Pt3IrB8 [Fmm2] by PET-OMAD-S (machine-learned potential) (remark: doubtful: the cell and its end members may not have kept one structure) => excess enthalpy over a mechanical mixture of Pmmn IrB2 and Pmmn PtB2 8.707 meV/atom